Simulation summary

Task: estimate the DFT (PBEsol) result for beta-gallia (+2.25% shear strain between [001] and [010]).
Answer: calculated band gap Eg 2.20 eV
Experimentally, unstrained Ga2O3 (monoclinic, C2/m) has a band gap of 4.9 eV.

Q: What does WC give for OsTeSe (Pmn21)?
A: The E_form is -0.15 eV per atom.

Task: estimate the DFT (PBEsol) result for Mo7N8Ru (P-3m1, #164) (-1% biaxial strain in the (0001) plane).
Answer: electronic density of states near the Fermi level (within about 0.4 eV) 0.468 states/eV per atom, total energy per atom referenced to zero strain 4.852 meV/atom and avg. in-plane stress (+ = tension) -7.579 GPa

Task: estimate the Stillinger-Weber (force field) result for Cd3HgZnSe5 (Cc).
Answer: GH 28.30 GPa, E_Hill 72.65 GPa, maximum zone-centre vibrational frequency of the computational cell 299.8 cm^-1, energy measured from that of the Cm ordering with an unlike-pair fraction of 33% -1.958 meV/atom, Poisson's ratio from the Hill-averaged bulk and shear moduli 0.283 and polycrystalline P-wave velocity 3.886 km/s